First-principles data

We ran PBE0-D3(BJ)//ωB97X-D3(BJ) on the unimolecular decomposition of NCO(g) to CN(g) and O(g) (parent molecule: the neutral radical of the isocyanato ligand) (remark: not checked against measurements) and found that its BDE at 0 K is 6.19 eV.
When the gas-phase dissociation HfCp(NMe2)3 → Hf(NMe2)3 + Cp is calculated with r²SCAN-D4//ωB97X-D3(BJ) (remark: not checked against measurements), the BDE at 0 K is 4.12 eV.
We ran r²SCAN-D4//ωB97X-D3(BJ) on FeI2(CO)3 → FeI2(CO)2 + CO (gas phase) (remark: not checked against measurements; a ground state's spin is unsure) and found that its BDE at 0 K is 0.87 eV.
When the gas-phase dissociation GaCl3(PH3) → GaCl2(PH3) + Cl is calculated with CCSD(T)//ωB97X-D3(BJ) (remark: not checked against measurements), the BDE at 0 K is 4.39 eV.